Calculated properties

Compound; Case; Theory; Remark; net growth per cycle of rhodium at a deposition temperature of 300 °C [atoms/nm²]
RhCl3 + O2 + NH3 thermal ALD of Rh on an Rh(111) substrate, reactants dosed in the order listed; doses: 10 Pa for 2 s then 100 Pa for 10 s then 100 Pa for 10 s, with 5 s purges; a mean-field microkinetic model on RPBE//rev-vdW-DF2 (worse than guessing on published processes); "this model missed its lab check; unlimited, CVD-like growth from an endless supply of gas, with solid RhO2 favoured"; 0.30